{"formula": "RuF* → Ru* + F* step on the mixed Al–Ru-terminated RuAl(110) slab", "xc": "r²SCAN+rVV10//rev-vdW-DF2", "remark": "this method puts whole depositions too far uphill; the slab's lower magnetic state isn't used", "ΔE_r (each adsorbed species calculated separately) [eV]": 0.26}
{"formula": "Mg3CdTe4", "sg": "P-43m", "case": "Ti on Mg's site, an ordered alloy", "xc": "HSE06", "remark": "a charge may not be stable; this method missed its lab check", "maximum stable charge state, q_max [e]": 2}
{"formula": "solid Mn(C7H11)(PMe3)(CO)2 (C7H11 has SMILES C=C(C)[CH-]C(=C)C)", "case": "molecular crystal, space group Pnma, 4 formula units per primitive cell", "xc": "rev-vdW-DF2", "remark": "this method missed its lab check on differences between like compounds; probably too high, as the crystal has no thermal expansion or disorder; a very soft mode may overstate the entropy and pressure", "ΔS_sub(298 K, 1 bar) [J/(mol K)]": 229}
{"formula": "the aqueous oxidation of the Si-P bond of Si(OH)3-PH2 (a cluster model of phosphorus-doped silicon) by peracetic acid", "case": "3 further explicit waters, etchant at 1 mol/L, multistep oxidation", "xc": "r²SCAN-D4/SMD//B3LYP-D4", "remark": "this method missed its lab check", "Gibbs free energy of association of the separated reactants into the reactant complex at 25 °C [kJ/mol]": 15.6, "Gibbs energy of the first transition state relative to the separated reactants (P-O forms, O-O breaks and H transfer, 25 °C) [kJ/mol]": 40.0, "Gibbs energy of the first intermediate relative to the separated reactants (with the bond whole after the oxidant has split, 25 °C) [kJ/mol]": -317.5, "Gibbs free energy of TS2 (Si–O bond formation) relative to the separated reactants at 25 °C [kJ/mol]": -288.6, "Gibbs energy of the second intermediate relative to the separated reactants (adduct after the oxidant has split, 25 °C) [kJ/mol]": -302.5, "Gibbs energy ΔG of the post-reactive complex relative to the reactants at infinite separation (25 °C) [kJ/mol]": -410.8}
{"formula": "pristine (111) facet of Ag", "case": "ordered monolayer of the amine C4H11N (R-NH2 → RNH2*, R = butyl), coverage 3.97 molecules nm⁻², 2 per surface cell", "xc": "rev-vdW-DF2", "remark": "not checked against measurements; not every molecule is bonded to the surface", "grafting energy per molecule from the vapour onto the ungrafted surface (favourable when negative) [eV]": -0.82, "reaction energy per unit area relative to the uncoated surface and gas-phase molecules (negative = favorable) [eV/nm²]": -3.2}
{"formula": "magnesium monoxide (MgO)", "case": "Fe dopant on a Mg site (Fe_{Mg}), charge 0, spin 2, about C2h symmetry, nucleus: Mg with 6 O at 2.06 to 2.11 Å, 4.21 Å from the atom with the most spin, mean of 4 alike", "xc": "PBEsol on HSE06 geometries", "C_Q(²⁵Mg) [MHz]": -1.08, "Voronoi spin population of the atom [electrons]": 0.005}
{"formula": "monoclinic hafnium(IV) oxide", "case": "vacancy-Ca pair (V_{O}–Ca_{Hf}), O site with 3 Hf ligands, mean bond length 2.08 Å, net spin moment 1 μB when the charge is +1 and 0 μB when it is 0", "xc": "r²SCAN + one-dimensional multiphonon theory with HSE06 coupling", "remark": "one charge is never the lowest (negative U); one charge would lose its carrier to a band; the host also self-traps holes; from an extrapolated curve; such values missed their lab check badly, and real capture can be far faster", "σ_p(T = 300 K) for direct multiphonon capture of a hole at a defect of charge 0 [cm²]": 1.1e-17}
{"formula": "pristine (110) facet of W", "case": "ordered monolayer of the carboxylic acid C12H22O2 (R-COOH → RCOO* + ½ H2, R = undec-10-enyl), coverage 4.72 molecules nm⁻², 1 per surface cell", "xc": "rev-vdW-DF2", "remark": "a carboxylate has bent over, and binds through its carbon too", "no. of gauche bonds in tails [per cell]": 0, "average number of molecule–surface bonds [per molecule]": 6, "bond length ⟨r(O_mol–W_surf)⟩ [angstrom]": 2.18, "bond length ⟨r(C_mol–W_surf)⟩ [angstrom]": 2.47}
{"formula": "amorphous In-Zn oxide (In:Zn = 5:1)", "case": "O atom (bonded to 2 In and 2 Zn; 3.51 Å from the defect) at interstitial H (charge -1; as H on metal; nearest metals Zn at 1.8 Å, In at 2.0 Å, In at 3.3 Å, In at 3.3 Å and In at 3.4 Å)", "xc": "HSE06 on r²SCAN geometries", "remark": "such values missed their lab check; a learned potential made the glass; usually not the lowest form at this charge", "NQCC C_Q for ¹⁷O [MHz]": 4.22}
{"formula": "non-crystalline TiO₂", "case": "reaction Ti-O + HBr → Ti-Br + H-O of one molecule with one Ti-O bond, single site chosen for a low-energy TS and product: bond length 2.08 Å, Ti under attack bound to 5 O, departing O bound to 2 Ti with a bond angle of 143°", "xc": "PBE0-D3(BJ) on r²SCAN+rVV10 geometries", "remark": "a learned potential made the glass; the molecule falls apart with no barrier; the attacked bond doesn't fully break", "calculated E_g (supercell, Γ, product state) [eV]": 3.99}
{"formula": "α-cristobalite SiO₂(101) with a single-silanol surface concentration of 4.9 × 10¹⁴ cm⁻²", "case": "reaction O-H* + Ta(OMe)5 → O-Ta(OMe)4* + MeOH (first ligand exchange), 1.63 nm² supercell", "xc": "r²SCAN+rVV10", "remark": "so low a frequency is only rough", "lower bound on the magnitude of the unstable-mode frequency at the transition state [1/cm]": 143}
{"formula": "amorphous GaF3", "case": "reaction Ga(NH3)2* + 3 F* → Ga vacancy + GaF3(NH3)2(g) at a top Ga atom (originally bonded to 5 F), 1.39 nm² cell", "xc": "RPBE//r²SCAN+rVV10", "remark": "not checked against measurements; one site of one small amorphous model", "E_des(etch product) [eV]": 1.40}
{"formula": "surface reaction O₂(ad) → 2 O(ad) on Ir(111) with coadsorbed cyclopentadienyl at 1.2 nm⁻²", "case": "surface cell area 1.61 nm²", "xc": "optB88-vdW//rev-vdW-DF2", "remark": "not checked against measurements", "ΔE_r (each adsorbed species calculated separately) [eV]": -2.26}
{"formula": "ordinary Si-Si bond with 2 additional hydrogen atoms close to the interface between SiO₂ and Si₀.₇₅Ge₀.₂₅(001) coherently strained to Si", "case": "located in Si₀.₇₅Ge₀.₂₅, interface 1 at a distance of 1.5 Å", "xc": "HISS", "remark": "one site in one model; includes a wider rearrangement of the stack; its depth differs with its charge; not checked against measurements", "binding energy of 2 H relative to free atoms (positive = bound), in charge state 0 before and after [eV]": 3.96, "binding energy of 2 H atoms with respect to free atoms, positive for bound, Fermi level at the Si₀.₇₅Ge₀.₂₅ valence-band edge [eV]": 3.96, "energy to remove 2 H atoms to the free-atom limit, Fermi level at the Si₀.₇₅Ge₀.₂₅ midgap [eV]": 3.96, "dissociation energy into 2 free H atoms, Fermi level at the CBM of Si₀.₇₅Ge₀.₂₅ [eV]": 3.96}
{"formula": "V_N defect in the interface region of HfO₂ on GaN(0001)", "case": "1.5 Å into the GaN from its (0001) gallium-face interface with HfO₂ (interface 1)", "xc": "TASK", "remark": "one site in one model; a metastable level in HSE06; the same calculation in HSE06 missed its lab check", "Fermi level position above the GaN VBM where the stable charge state changes between 0 and -1 [eV]": 2.18}
{"formula": "amorphous InGaZnO_x (In/Ga/Zn molar ratio 2/3/1)", "case": "O atom (bonded to 2 In, 1 Ga and 1 Zn at 1.89 to 2.33 Å), sample 3, generated by quenching, no defect introduced", "xc": "r²SCAN with semicore states", "remark": "such values missed their lab check; a learned potential made the glass", "NQCC C_Q for ¹⁷O [MHz]": 3.04}